arsenopyrite-type FeAsTe(100) surface (NSP calculation) was studied in DFT-r2SCAN, where its surface energy σ equals 0.82 J m⁻².
The (110) surface of V3Zn3C (space group Fd-3m) was studied in DFT-PBEsol, where its surface energy σ equals 2.59 J m⁻².
Within DFT-r2SCAN, tetragonal NiSr2N2(110) surface (space group I4/mmm, #139) is found to have a surface energy σ of 0.64 J m⁻².
Within DFT-r2SCAN, monoclinic BiNa3O4(021) surface (space group P2/c, #13) is found to have a surface energy σ of 0.76 J m⁻².
The (100) surface of Fe5Co3 (space group Im-3m) was studied in DFT-r2SCAN, where its surface energy σ equals 2.92 J m⁻².
tetragonal Re2IrRhCu2S8(001) surface (space group I-4, #82) was studied in DFT-r2SCAN, where its surface energy σ equals 0.90 J m⁻².
tetragonal BeCoSi(111) surface (space group P4/nmm, #129) was studied in DFT-r2SCAN, where its surface energy σ equals 1.05 J m⁻².
The (100) surface of Ti3VN4 (space group Pm-3m) was studied in DFT-PBEsol, where its surface energy σ equals 1.46 J m⁻².
Within DFT-r2SCAN, a (111) slab of keutschite (Cu2AgAsS4) (remark: may be polar) is found to have a surface energy σ of 0.39 J m⁻².
Within DFT-r2SCAN, orthorhombic SnK2O3(120) surface (space group Pnma, #62) is found to have a surface energy σ of 0.63 J m⁻².
Within DFT-r2SCAN, orthorhombic Fe3Mn2(110) surface (space group Cmme, #67) is found to have a surface energy σ of 2.22 J m⁻².
cubic AlNi3H(221) surface (space group Pm-3m, #221) (NSP calculation) was studied in DFT-r2SCAN, where its surface energy σ equals 2.25 J m⁻².
Within r2SCAN+rVV10, the (11-1) surface of Cs2Ba3Bi4 (space group P21/c) is found to have a surface energy σ of 0.46 J m⁻².
orthorhombic NiRb2As2(130) surface (space group Cmcm, #63) (NSP calculation) was studied in DFT-r2SCAN (remark: may be polar), where its surface energy σ equals 0.35 J m⁻².
Within r2SCAN+rVV10, the (11-20) surface of wurtzite BeO (space group P63mc) is found to have a surface energy σ of 1.84 J m⁻².
The (112) surface of Ti2VMn2C2 (space group I4/mmm) was studied in DFT-r2SCAN, where its surface energy σ equals 2.21 J m⁻².
Within DFT-r2SCAN, hexagonal AlFe3Nb2(0001) surface (space group P63/mmc, #194) is found to have a surface energy σ of 2.54 J m⁻².
Within DFT-r2SCAN, the (112) surface of Ti2Mn2FeAl (space group Cmcm) is found to have a surface energy σ of 2.09 J m⁻².
Within DFT-r2SCAN, orthorhombic InNi5Sc12(110) surface (space group Immm, #71) (NSP calculation) is found to have a surface energy σ of 1.39 J m⁻².
Within DFT-r2SCAN, rhombohedral Rh6CoFe7(11-20) surface (space group R-3, #148) is found to have a surface energy σ of 2.35 J m⁻².
Within DFT-r2SCAN, tetragonal Pd3Ni2(103) surface (space group I4/mmm, #139) is found to have a surface energy σ of 1.68 J m⁻².
Within r2SCAN+rVV10, monoclinic CoMnO4H(10-1) surface (space group Pm, #6) is found to have a surface energy σ of 1.29 J m⁻².
hexagonal Zn2Sc(11-21) surface (space group P63/mmc, #194) was studied in DFT-r2SCAN, where its surface energy σ equals 1.51 J m⁻².
The (100) surface of Th10Hf5TiO32 (space group P2) was studied in DFT-r2SCAN, where its surface energy σ equals 2.49 J m⁻².
Within DFT-r2SCAN, the (110) surface of RuGe2 (space group C2/m) is found to have a surface energy σ of 1.31 J m⁻².
tetragonal Mn2Ba3As2Te2(109) surface (space group I4/mmm, #139) was studied in DFT-r2SCAN, where its surface energy σ equals 0.53 J m⁻².
Within DFT-r2SCAN, trigonal AlCrV(10-14) surface (space group P-3m1, #164) is found to have a surface energy σ of 2.34 J m⁻².
cubic In8SbAs7(100) surface (space group F-43m, #216) was studied in r2SCAN+rVV10, where its surface energy σ equals 0.81 J m⁻².
Ge(211) surface was studied in DFT-r2SCAN, where its surface energy σ equals 1.25 J m⁻². Experiment gives Ge (Fd-3m) a surface energy of 1.06 J/m² ({111} implied).
orthorhombic Ba2Si5N8(101) surface (space group Pmn21, #31) was studied in DFT-r2SCAN (remark: may be polar), where its surface energy σ equals 1.97 J m⁻².
The (111) surface of Co3RhIn4 (space group Im-3m) was studied in DFT-r2SCAN, where its surface energy σ equals 1.36 J m⁻².
monoclinic Ga2O3(10-1) surface (space group Cc, #9) was studied in DFT-r2SCAN (remark: may be polar), where its surface energy σ equals 1.13 J m⁻².